First-principles data

Rb₂SiO₃ [Cmcm] by HSE06 hybrid DFT => calculated least direct gap 5.27 eV
PbNiF8 [P-1] by r²SCAN+rVV10 => energy of formation -1.85 eV/atom
Ca₃BiF₄ [P4/mmm] by r²SCAN+rVV10 => density 4.83 g/cm³, cohesive energy 5.06 eV/atom, states at Fermi level 0.073 per eV per atom
Na₂ZnSe₂ [Ibam] by r²SCAN+rVV10 => density 3.87 g/cm³, cohesive energy 2.97 eV/atom
Li2CrO3 [Fddd] by r²SCAN+U => density 3.78 g/cm³, energy above competing phases 17 meV/atom
LiCa2ScO4 [I4/mmm] by r2SCAN meta-GGA => energy of formation -3.16 eV/atom
Li₂PtH₃ [Immm] by r2SCAN meta-GGA => phonon-limited resistivity at 300 K 8.3 μΩ cm
LiCaLaSe₃ [Imm2] by r²SCAN+rVV10 => lowest optical vibration 61 cm⁻¹, highest vibration at Γ, with the longitudinal shift 263 cm⁻¹, frequency of Li in step with its own copies 150 cm⁻¹